First-principles data

According to DFT-r2SCAN, the N–Al complex (N_O–Al_Si) in alpha-quartz silica in #154 (most favourable atomic arrangement for each defect charge) (remark: the pair may not be bound; the supercell may bias an open shell's anisotropy; not checked against measurements) has a lowest eigenvalue of the elastic dipole tensor in charge state -1, with the Fermi level at the VBM (positive for lattice expansion) of 1.3 eV, an intermediate principal value of the elastic dipole tensor (positive = expansive) for charge state -1, Fermi level at the VBM of 1.7 eV and a highest elastic dipole principal value for the defect with charge -1, Fermi level at the top of the valence band (expansion positive) of 5.3 eV.